Simulation summary

1. (2×1) Si(100) with F on every dimer atom, one each, etch step (*Si)2(*SiF)Si• + PF5(g) → (*Si)2(*SiF)SiF + PF4(g) (the dangling bond taking F from PF5), 1.18 nm^2 surface supercell: r²SCAN+rVV10 (remark: not checked against measurements; the path was followed in a higher electronic state) binding energy of the reactant on the surface before reaction (negative if bound) -0.34 eV